First-principles data

r²SCAN predicts that the tantalum iron cobalt germanide Ta4FeCo3Ge4 [P-43m] has a magnetic moment of 0.1 μ_B/atom. r²SCAN gives V8MnAl [P4/m] (remark: the magnetic order is undecided) a magnetic moment of 0.2 μ_B/atom.